{"compound": "Si: silicon with 4 Si added, in charge state +2, structure f3dde6", "method": "Our DFT code (PBEsol)", "energy relative to the starting structure [eV]": -0.58}
{"compound": "indium ejected from its site in the GaP lattice", "method": "VASP (LDA)", "Ed [eV]": 12.9, "threshold electron energy for displacement [keV]": 463, "Frenkel-pair formation energy EFP [eV]": 5.88, "defect-pair relaxation volume V_rel [Å3]": -3.68}